Computed values

[r2SCAN, for the best-conducting or the mean polarisation] Hf1 Pd1 (Cmcm) (remark: above a zero of ε1 at 0.44 eV that is too damped to count): energy of the first plasmon for the polarisation of highest conductivity or averaged over polarisations = 12.86 eV
[r2SCAN, for the best-conducting or the mean polarisation] Hf4 N3 (R3m) (remark: above a zero of ε1 at 0.26 eV that is too damped to count): energy of the first plasmon for the polarisation of highest conductivity or averaged over polarisations = 18.64 eV